Simulation summary

r²SCAN predicts that ZnAs2O4 (P42/mbc) (at 600 K) has a median heat-carrier speed in the most thermally conductive direction of 2.1 km/s and a median relaxation time τ of the heat carriers in the direction of maximum thermal conductivity of 2.0 ps.

r2SCAN+rVV10 gives orthorhombic BaGd2Te4 (No. 62) (absolute temperature 600 K) a median velocity of phonons carrying heat along the worst-conducting direction of 0.98 km/s and a median relaxation time of heat-carrying phonons along the lowest-κ direction of 8.3 ps.